DFT results

DFT-r2SCAN gives interstitial H in amorphous InGaZnO4 of low density (4.75 g/cm³) (charge +1, as a hydroxyl whose O is bonded to Ga at 1.89 Å, In at 2.17 Å, with the next O 1.91 Å from H) (remark: a learned potential made the glass; this method's wavenumbers just missed their lab check) a ν_O-H (harmonic) of 3516 cm-1, an O–H bond length of 0.977 angstrom and a Bader charge of H of 0.63 e.
DFT-r2SCAN predicts that interstitial H in amorphous In-Sn oxide (In:Sn = 9:1) (charge -1, as a hydroxyl whose O is bonded to In at 2.14 Å, In at 2.17 Å, In at 2.63 Å, with the next O 2.32 Å from H) (remark: a learned potential made the glass; this method's wavenumbers just missed their lab check) has a ν_O-H (harmonic) of 3741 cm-1, an O–H bond length of 0.966 angstrom and a Bader charge of H of 0.58 e.
DFT-r2SCAN gives a-In-Ga-O (In:Ga = 1:5) containing an H_i defect (charge +1, as a hydroxyl whose O is bonded to Ga at 2.07 Å, In at 2.24 Å, In at 2.26 Å, with the next O 2.04 Å from H) (remark: a learned potential made the glass; this method's wavenumbers just missed their lab check) a ν_O-H (harmonic) of 3534 cm-1, an O–H bond length of 0.978 angstrom and a Bader charge of H of 0.61 e.
DFT-r2SCAN predicts that interstitial H in amorphous In-Ga-Sn-Zn oxide (In:Ga:Sn:Zn = 2:1:1:2) (charge +1, as a hydroxyl whose O is bonded to Zn at 2.13 Å, Sn at 2.17 Å, In at 2.21 Å, with the next O 1.69 Å from H) (remark: a learned potential made the glass; this method's wavenumbers just missed their lab check) has a ν_O-H (harmonic) of 3193 cm-1, an O–H bond length of 0.992 angstrom and a Bader charge of H of 0.61 e.
DFT-r2SCAN predicts that a-Ga-Zn-O (Ga:Zn = 1:5) containing an H_i defect (charge +1, as a hydroxyl whose O is bonded to Zn at 1.98 Å, Zn at 2.02 Å, Zn at 2.03 Å, with the next O 1.66 Å from H) (remark: a learned potential made the glass; this method's wavenumbers just missed their lab check) has a ν_O-H (harmonic) of 2869 cm-1, an O–H bond length of 1.008 angstrom and a Bader charge of H of 0.62 e.
DFT-r2SCAN predicts that interstitial H in amorphous Ga-Zn oxide (Ga:Zn = 5:1) (charge +1, as a hydroxyl whose O is bonded to Ga at 1.86 Å, Ga at 1.94 Å, with the next O 1.71 Å from H) (remark: a learned potential made the glass; this method's wavenumbers just missed their lab check) has a ν_O-H (harmonic) of 3093 cm-1, an O–H bond length of 0.997 angstrom and a Bader charge of H of 0.63 e.
DFT-r2SCAN predicts that hydrogen interstitial (H_i) in a-In-Ga-Zn-O with In:Ga:Zn = 3:1:2 (charge +1, as a hydroxyl whose O is bonded to Zn at 2.11 Å, In at 2.17 Å, In at 2.34 Å, with the next O 2.15 Å from H) (remark: a learned potential made the glass; this method's wavenumbers just missed their lab check) has a ν_O-H (harmonic) of 3484 cm-1, an O–H bond length of 0.980 angstrom and a Bader charge of H of 0.59 e.
DFT-r2SCAN gives interstitial H in amorphous Ga-Zn oxide (Ga:Zn = 1:1) (charge +1, as a hydroxyl whose O is bonded to Ga at 1.85 Å, Zn at 2.01 Å, with the next O 1.57 Å from H) (remark: a learned potential made the glass; this method's wavenumbers just missed their lab check) a ν_O-H (harmonic) of 2877 cm-1, an O–H bond length of 1.007 angstrom and a Bader charge of H of 0.63 e.